Compound  Case  Theory  Mean nearest-neighbour (NN) spacing [angstrom]  Separation of the outermost nuclei along the surface normal [angstrom]  Distance from a substituted site to the nearest host atom in the film [angstrom]
EuPd3  (111) film, about 7 Å thick, with Y for the outermost Eu  DFT (PBEsol)  2.840  4.691  2.881
CaRhSn2  thin (001)-oriented layer, about 15 Å thick, with gallium in place of the outermost tin  DFT (PBEsol)  2.691  13.58  2.461